Simulation summary

vdW-DF2 predicts that Bi2Sb2AsP3 [Cm] (remark: doubtful: it includes the strain energy of another functional's geometry) has a mixing energy relative to BiSbAs₂ and BiSbP₂ in the Pm structure of -0.859 meV/atom.